| formula | symmetry | case | method | remark | result |
|---|---|---|---|---|---|
| substitutional Ag on one Al site 2.9 Å below the Al-terminated NiAl(100) surface | - | - | BEEF-vdW on rescaled rev-vdW-DF2 geometries | the same calculation in rev-vdW-DF2 missed its lab check on pure metals | energy of the impurity at this site relative to the same kind of site 5.7 Å deep (negative means more stable here) -0.41 eV |
| corundum (Al₂O₃) | - | magnesium–carbon complex (Mg_Al–C_Al), charge +3, spin 3/2, about C1 symmetry, nucleus: Al with 6 O at 1.83 to 2.02 Å, 2.02 Å from the atom with the most spin | DFT-HSE06 | the ground state is unsure | ²⁷Al C_Q 7.10 MHz; quadrupole asymmetry parameter 0.01; atomic spin population (Voronoi partitioning) -0.015 electrons; s contribution to the site's PAW-sphere spin magnetisation -0.004 electrons; p-projected spin magnetization within the atom's PAW sphere -0.008 electrons; integrated d spin density inside the atomic PAW sphere -0.003 electrons |
| InGaZnO₄ (amorphous, surface OH: 6.9 nm⁻²) | - | band of the bend of OH bonded to Al, Ga and In (the higher in wavenumber of 2 such; one mode per cell) at the reacting site after the step O-H* + O-AlMe2* → (O)2AlMe* + CH4 (earlier: AlMe3 monomer binds at O-H and loses Me as CH4), 1.2 nm² cell | DFT-PBEsol | not checked against measurements; one small patch, and a learned potential made the glass; another conformer than in r2SCAN+rVV10; the product may have lower forms; rough, from few k-points | total in-plane IR intensity per cell (both components added) 44 km/mol |
| TiB2 | P6/mmm | Sn on B's site | PBEsol on r2SCAN geometries | not checked against measurements; may not be converged with the cell's size | dissolution energy of Sn with elemental bulk Sn and B as reference states 8.76 eV |
| a-ZrO₂ | - | reaction Zr-O + H2S → Zr-SH + H-O of one molecule with one Zr-O bond, at one 2.13 Å bond picked as typical, with the attacked Zr bonded to 7 O, and the leaving O to 3 Zr at angles of 123° and 127° to the bond | PBE0-D3(BJ) on r2SCAN+rVV10 geometries | a learned potential made the glass | calculated HOMO–LUMO gap at Γ of the initial molecule-free cell 5.95 eV |
| amorphous In-Ga mixed oxide with a molar In-to-Ga ratio of 1:5 | - | Ga atom (bonded to 5 O; 3.87 Å from the defect) at interstitial H (charge -1; as H on metal; nearest metals Ga at 1.6 Å, In at 2.1 Å, Ga at 3.0 Å, Ga at 3.0 Å and Ga at 3.3 Å) | LAK on r2SCAN geometries | such values missed their lab check; a learned potential made the glass; usually not the lowest form at this charge | gallium-71 quadrupolar coupling C_Q 13.6 MHz |
| first intermediate in the aqueous cleavage of the Si-O bond of SiF3-OGa(OH)2(H2O) (a cluster model of a silicate of Ga) by F⁻ | - | 3 further explicit waters, etchant at 1 mol/L, associative path; at this point: adduct | B3LYP-D4/C-PCM | - | distance between the central Si and the leaving O 1.629 Å |
| formation of cyclo[C(O)CCCHCHCH]* and H* from cyclo[C(O)CCHCHCHCH]* on the Ir(100) facet | - | - | harmonic transition-state theory on RPBE//rev-vdW-DF2 | - | log10 of the rate constant of the forward reaction in s⁻¹ at 200 °C 9.6; log10 of the rate constant of the forward reaction in s⁻¹ at 300 °C 10.3; log10 of the rate constant of the forward reaction in s⁻¹ at 400 °C 10.8; lg(k_rev/s⁻¹) at 300 °C, site-normalised, unit coverages 7.3 |
| amorphous In-Ga-Zn-O (In:Ga:Zn = 1:2:1) | - | O atom (bonded to 1 In and 2 Zn; 2.15 Å from the defect) at interstitial H (charge +1; as a hydroxyl; nearest metals Ga at 2.5 Å, In at 2.7 Å, In at 3.0 Å, Zn at 3.0 Å and Ga at 3.1 Å) | LAK on r2SCAN geometries | such values missed their lab check; a learned potential made the glass | ¹⁷O quadrupolar coupling constant C_Q 4.42 MHz |
| fluorinated (-111) face of monoclinic-phase HfO₂ carrying 18.3 fluorine atoms per square nanometer | - | C atom (bonded to O and Co; C-O 1.14 Å, C-Co 1.80 Å; one of 5 alike) of intact adsorbed dicobalt hexacarbonyl tert-butylacetylene, coverage 0.76 per nm² | r2SCAN ΔSCF on r2SCAN+rVV10 geometries | its lab check passed, but had no case like this; the surface is metastable, as it has a lower form; a bond of the surface opens; less sure, as electrons probably drifted into a level that the hole pulls down | C 1s BE (vs. E_vac of the adsorbate-free surface, one-point calibration to experiment) 293.21 eV |
| CNH₂_ads → CNH_ads + H_ads on aluminum-terminated Ni₂Al₃(10-11) | - | - | RPBE//rev-vdW-DF2 | not checked against measurements | ΔE_rxn (species adsorbed separately) 0.09 eV |
| amorphous Ga-Zn mixed oxide with a molar Ga-to-Zn ratio of 1:2 | - | Zn atom (bonded to 5 O; to 4 O without the defect; 2.37 Å from the defect) at interstitial H (charge +1; as a hydroxyl; nearest metals Zn at 2.4 Å, Zn at 2.4 Å, Zn at 2.4 Å, Ga at 2.6 Å and Zn at 2.8 Å) | DFT-r2SCAN | such values missed their lab check; a learned potential made the glass; includes a lasting rearrangement of the glass | ⁶⁷Zn quadrupolar coupling constant C_Q 7.4 MHz; η (EFG) 0.87 |
| O diffusion in bulk Al | - | - | RPBE | the same calculation in r2SCAN missed its lab check | E(substitutional O) − E(most stable O state there) 0.50 eV; energy difference between interstitial O and the most stable state of O there 0.00 eV |
| cleavage of SiH₃Cl* into SiH₂Cl* and H* on CsCl-structured RuSi(110) with Ru/Si termination and 13.4 preadsorbed O per nm² | - | 0.97 nm² cell | r2SCAN+rVV10//rev-vdW-DF2 | the same calculation in rev-vdW-DF2 missed its lab check on clean surfaces' barriers; the layer has a lower arrangement that the search missed; the surface itself rearranges; counts from the reactant's rearranged layer; may include a further rebuilding of the surface | transition-state energy referenced to the vapour-phase reactant 1.17 eV |
| Si-I | - | tin–gallium complex (Sn_Si–Ga_Si), net spin 0 μB at charge +1 and 1 μB at charge 0 | DFT-HSE06 | one charge would lose its carrier to a band; such barriers missed their lab check, and real ones can be far lower | classical hole trapping barrier from configuration-coordinate potential energy curves, defect charge 0 before capture 0.11 eV |
| amorphous SrTiO3 | - | reaction Sr-O + H2 → Sr-H + H-O of one molecule with one Sr-O bond, at one 2.55 Å bond picked for a low transition state, with the attacked Sr bonded to 8 O, and the leaving O to 2 Ti and 2 Sr at angles of 99°, 118° and 155° to the bond | r2SCAN+rVV10 | not checked against measurements; a learned potential made the glass; other bonds change too; the search is unsure in glasses with a metal | ΔE(free molecule + empty glass → pre-reaction complex) 0.30 eV |
| unsupported 6-cation-layer HfO₂ (-111) slab cleaved from the monoclinic P21/c phase | - | with 2 H2O taken up on each face, doped with 1 La for Hf and 1 interstitial H per 44 Å² cell, dopants in the second cation layer | r2SCAN+rVV10 | not checked against measurements | dopant solution energy (H₂O and hexagonal La₂O₃ consumed, monoclinic HfO₂ formed) 0.968 eV per La |
| the intermediate in the aqueous cleavage of the Si-N bond of SiH(OH)2-NHSiH3 (a cluster model of silicon nitride) by H3PO4 with H3O⁺ | - | 3 further explicit waters, etchant at 1 mol/L, its parts already together, associative path; at this point: adduct | ωB97M-V/SMD//B3LYP-D4 | - | WBI of the Si–N bond to the leaving group 0.42; IAO net charge q(Si) of the central atom 1.60 e; IAO charge q(N) of the leaving atom -0.94 e |
| GaAs | F-43m | Ge on Ga's site at the As core of the 30° Shockley partial, Burgers vector 1/6⟨112⟩, line along ⟨110⟩, glide plane (111), core structure: glide set, with its core atoms paired along the line, one defect per 16.0 Å of line | DFT-r2SCAN | this method missed its lab check in Si; includes the potential of a charged line, which depends on the cell | E_b to the dislocation (E_b > 0 attractive), E_F − E_VBM = 0.1 eV 0.01 eV; E_b to the dislocation (E_b > 0 attractive), E_F − E_VBM = 0.65 eV 0.46 eV |
| bare anatase TiO2(001) | - | etch step (*Cl)2(*O)TiCl2 → the surface without it + TiCl4(g) (TiCl4 leaving; once the site has reacted with 4 HCl), 1.28 nm² cell | HSE06-D3(BJ)//r2SCAN+rVV10 | not checked against measurements; it's only for a move to another site; the saddle may be that of another motion; the surface is metastable, as it has a lower form | E_act 1.25 eV; transition-state energy relative to the adsorbed products 0.15 eV |
| gas-phase oxidative addition Ru(acac)2(CO) + HI → RuH(acac)2I(CO) | - | acac: acetylacetonate | PW6B95-D3(BJ)//ωB97X-D3(BJ) | the same calculation in ωB97M-V missed its lab check on transition metals' reaction enthalpies; a species has a lower, rearranged form | molar reaction enthalpy Δ_rH at T = 298 K 0.5 kJ mol⁻¹ |
| AlRh | Pm-3m | vacancy-assisted vanadium migration, on Rh's site, paired with a vacancy of Rh | RPBE on r2SCAN geometries | the same calculation in r2SCAN missed its lab check; an upper bound | activation energy of diffusion at a fixed vacancy concentration 3.15 eV |
| amorphous In-Zn mixed oxide with a molar In-to-Zn ratio of 1:2 | - | O atom (bonded to 1 In and 3 Zn; 2.65 Å from the defect) at interstitial H (charge -1; as H on metal; nearest metals Zn at 1.7 Å, Zn at 1.7 Å, Zn at 2.6 Å, Zn at 2.7 Å and Zn at 2.9 Å) | DFT-r2SCAN | not checked against measurements; a learned potential made the glass; usually not the lowest form at this charge; includes a lasting rearrangement of the glass; without the cell's charged background, about 0.2 eV higher per unit of positive charge; with the core hole its sign may differ | initial-state ΔBE(O 1s) vs. the O mean in the defect-free film -0.08 eV; O 1s binding energy shift in the initial-state approximation, relative to the same atom without the defect -0.04 eV |
| (101)-oriented alpha-cristobalite SiO₂ with 4.9 Q3 Si-OH surface sites per nm² | - | band of the O-H stretch of hydrogen-bonded OH bonded to Si (2 modes per cell) at the reacting site before the step Hf-O-H* + ZnEt2 → Hf-O-ZnEt* + C2H6 (earlier: HfCl4 binds at O-H and loses Cl as HCl, then H2O replaces the grafted group's Cl with OH, releasing HCl (three times)), 1.6 nm² cell | r2SCAN+rVV10 | not checked against measurements | IR intensity per cell with the field normal to the surface 440 km/mol |
| rock-salt BaO with 2 Ca for Ba in 16 formula units | - | one quasi-random cell, stress-free, space group Fmm2, pseudocubic axes a ≤ b ≤ c, single domain at 0 K and fixed strain | DFT (LDA) | not checked against measurements; functionals disagree on whether it's polar; the cell is polar, so this may be a frozen ferroelectric's response | ΔD/(ε_0 ΔE) along b between E = ±1 MV/cm 103; field-induced polarization along b at 1 MV/cm 9.07 μC/cm²; W_st (1 MV/cm, E ∥ b) 2.61 J/cm³ |
| gas-phase dissociative ionization e⁻ + P(NH2)(OtBu)2 → P(OtBu)2⁺ + NH2 + 2 e⁻ | - | - | B2GP-PLYP-D3(BJ)//ωB97X-D3(BJ) | not checked against measurements | thermochemical threshold E_th(0 K) 9.25 eV |
| an intermediate of the gas-phase reaction RuCp2 + Si(NH2)4 → Ru(NH2)Cp + Si(NH2)3(cyclo[CHCHCHCHCH]) | - | singlet, with both the old and the new bonds; second reactant: a molecular model of an amino group; surface modeled: silicon nitride | ωB97X-D3(BJ) | - | sum of Hirshfeld atomic charges Σq over the fragment from reactant 1 0.07 e |
| amorphous Ga₂O₃ | - | O atom (bonded to 3 Ga; 1.94 Å from the defect) at interstitial H (charge +1; as a hydroxyl; nearest metals Ga at 2.3 Å, Ga at 2.4 Å, Ga at 2.7 Å, Ga at 2.7 Å and Ga at 3.0 Å) | HSE06 on r2SCAN geometries | such values missed their lab check; a learned potential made the glass | ¹⁷O quadrupolar coupling constant C_Q 5.12 MHz |
| beta-Si₃N₄ | - | carbon–aluminum complex (C_Si–Al_Si), net spin 1 μB at charge -2 and 0 μB at charge -3 | DFT-HSE06 | the pair isn't bound at some charges; such values missed their lab check | lattice relaxation energy in charge state -2, starting from the relaxed structure of charge state -3 1.88 eV; HR factor, q = -2, starting at the q = -3 geometry 37; effective phonon energy ħΩ in charge state -2, along the -2/-3 configuration coordinate 47 meV; lattice relaxation energy in charge state -3, starting from the relaxed structure of charge state -2 1.77 eV; HR factor, q = -3, starting at the q = -2 geometry 21; effective phonon energy ħΩ in charge state -3, along the -2/-3 configuration coordinate 81 meV |
| gaseous Ga(NH2)(NHtBu)2 | - | name: amidobis(tert-butylamido)gallium | B2GP-PLYP-D3(BJ)//ωB97X-D3(BJ) | - | ionisation energy (vertical) 8.05 eV |
| CH₃OH* → CH₂OH* + H* on Rh(211) with 1.7 hfac ligands per nm² preadsorbed | - | 1.78 nm² cell, hfac: hexafluoroacetylacetonate | harmonic transition-state theory on RPBE//rev-vdW-DF2 | the layer has a lower arrangement that the search missed; the layer rearranges into a higher form than its reference, and a lower one may exist; the search may have missed a lower arrangement of the layer | log10 of the rate constant of the forward reaction in s⁻¹ at 200 °C 0.0; log10 of the rate constant of the forward reaction in s⁻¹ at 300 °C 2.0; log10 of the rate constant of the forward reaction in s⁻¹ at 400 °C 3.5; lg(k_rev/s⁻¹) at 300 °C, site-normalised, unit coverages 1.5 |
| protolytic elimination of CH₄ from SnH₂(CH₃)₂ + H₂ to form SnH₃(CH₃) in the gas phase | - | - | ωB97X-D3(BJ) | - | reacting Sn-C bond length in reactant 1 2.13 Å; MBO(Sn–C) for the reacting bond in the first reactant 1.03; Hirshfeld partial charge on the Sn atom of the first reactant 0.43 e; second-reactant H-H bond length for the bond that reacts 0.76 Å; Mayer bond order (MBO) of the second reactant's reacting H–H bond 1.00 |